DFT results

Calculations on Na_B in monoclinic Al7BN8 (No. 8) (atomically ordered alloy) with DFT-r2SCAN yield a Bader charge of the Na atom in charge state -2 of 0.82 e. With DFT-r2SCAN, we obtain for Na_i in cubic diamond (carbon) (remark: this charge state isn't settled) a Bader charge of the Na atom in charge state -1 of 0.74 e. With r2SCAN+rVV10, we obtain for Na_i in cubic ordered InAs0.25P0.75 (No. 215) (atomically ordered alloy) a Bader charge of the Na atom in charge state +1 of 0.79 e. Calculations on interstitial Na in ScAl7N8 (Cm) (an ordered alloy) with DFT-r2SCAN yield a Bader charge of the Na atom in charge state +1 of 0.78 e. With DFT-r2SCAN, we obtain for Na_i in paratellurite (tellurium dioxide) a Bader charge of the Na atom in charge state +1 of 0.85 e. Calculations on Na_Si in alpha-quartz silica with DFT-r2SCAN yield a Bader charge of the Na atom in charge state +3 of 0.89 e, a Bader charge of the Na atom in charge state +1 of 0.90 e, a Bader charge of the Na atom in charge state 0 of 0.89 e, a Bader charge of the Na atom in charge state -1 of 0.88 e and a Bader charge of the Na atom in charge state -3 of 0.86 e.